Task: estimate the r²SCAN+rVV10 result for polar orthorhombic HfO2 (space group 29) with cation-site Mg at 6.25% and compensating O vacancies on 3.12% of the O sublattice (Hf30Mg2O62 SQS supercell, one configuration, matched to the polar phase's (001) plane at -2% biaxial strain, own lowest-energy orientation).
Answer: mean atomic charge of Mg from Bader analysis 1.76 e, mean atomic charge of Hf from Bader analysis 2.72 e and mean atomic charge of O from Bader analysis -1.37 e